Calculated properties

Formula; Space group; System; Theory; Remark; Result
LuAlSi; #63; -; PBEsol + Boltzmann transport; the same calculation in r2SCAN missed its lab check; "phonon-limited electrical resistivity along a at 295 K 11.2 μΩ-cm; b-axis phonon-limited resistivity at 295 K 26.1 μΩ-cm; phonon-limited electrical resistivity along c at 295 K 14.5 μΩ-cm; direction-averaged phonon-limited resistivity at 295 K 15.3 μΩ-cm"
CaAu₂; #74; -; PBEsol + Boltzmann transport; the same calculation in r2SCAN missed its lab check; "phonon-limited electrical resistivity along a at 295 K 8.36 μΩ-cm; b-axis phonon-limited resistivity at 295 K 15.0 μΩ-cm; phonon-limited electrical resistivity along c at 295 K 11.1 μΩ-cm; direction-averaged phonon-limited resistivity at 295 K 10.9 μΩ-cm"
Lu₂Ni₂In; #65; with the a axis shorter than b; r2SCAN + Boltzmann transport; this method missed its lab check; "phonon-limited electrical resistivity along a at 295 K 10.2 μΩ-cm; b-axis phonon-limited resistivity at 295 K 33.2 μΩ-cm; phonon-limited electrical resistivity along c at 295 K 12.3 μΩ-cm; direction-averaged phonon-limited resistivity at 295 K 14.3 μΩ-cm"
bcc tantalum metal; -; -; r2SCAN + SOC + Boltzmann transport; -; "intrinsic (phonon-limited) resistivity ρ at 295 K 14.4 μΩ-cm; intrinsic (phonon-limited) resistivity ρ at 373 K 18.4 μΩ-cm"
YCoSi₂; #63; -; r2SCAN + Boltzmann transport; this method missed its lab check; "phonon-limited electrical resistivity along a at 295 K 20.5 μΩ-cm; b-axis phonon-limited resistivity at 295 K 72.1 μΩ-cm; phonon-limited electrical resistivity along c at 295 K 15.5 μΩ-cm; direction-averaged phonon-limited resistivity at 295 K 23.6 μΩ-cm"